Calculated properties

Compound, Symmetry, Case, Functional, Remark, Result
InCuGe2O6, "R3, #146", "Pb_Cu defect, site fraction 1/4", v2-sregTM, -, density of states within about 0.4 eV of the Fermi level 0.095 states/eV per atom
Au5Ca4Si3, "Cm, #8", "V_Ca^× defect (next to 7 Au, 4 Ca and 5 Si), supercell size: 36 atoms", HSE06, "doubtful: the average over energy may be far from the value at the Fermi level itself, and can even change the other way", density of states within about 0.4 eV of the Fermi level 0.266 states/eV per atom
Zr3Co2Si4, "C2/m, #12", -, PBEsol, -, density of states within about 0.4 eV of the Fermi level 0.606 states/eV per atom; shear modulus (Hill average) 99.93 GPa; Young's modulus (Hill average) 250.9 GPa; Poisson's ratio (Hill average) 0.256
ordered W0.2Mo0.8Rh, "P4/mmm, #123", "Pd_Rh defect (site 3 of 3), 20% Pd doping", HSE06, -, density of states within about 0.4 eV of the Fermi level 0.453 states/eV per atom
Ta2N, P-31m, "O substituting for N (site 2 of 2), 16.7% O", optB88-vdW, -, density of states within about 0.4 eV of the Fermi level 0.447 states/eV per atom
Al2GaP3, C2/m, -, r2SCAN, -, density of states within about 0.4 eV of the Fermi level 0.357 states/eV per atom
LaMg4Ca3, "P4/mmm, #123", "Ca_i^× defect, supercell size: 32 atoms", r2SCAN-L, -, density of states within about 0.4 eV of the Fermi level 0.850 states/eV per atom
In2RhS4, "Imma, #74", "V_In^× defect (4-fold site), supercell size: 28 atoms", r2SCAN, -, density of states within about 0.4 eV of the Fermi level 0.140 states/eV per atom